SnSiO4 (Cmmm), bismuth replacing silicon (Bi_Si), 1/4 substitution
functional: DFT-PBEsol
energy of substitution: 6.0 eV